DFT results

In$_{7}$GeIrO$_{8}$ (#216), p-type carriers; HSE06+SOC; Seebeck coefficient α for a doping density of 1e+18/cm³ at 600 K: 799 μV K⁻¹; Seebeck coefficient α for a doping density of 1e+19/cm³ at 600 K: 600 μV K⁻¹; Seebeck coefficient α for a doping density of 1e+20/cm³ at 600 K: 402 μV K⁻¹; Seebeck coefficient α for a doping density of 1e+21/cm³ at 600 K: 201 μV K⁻¹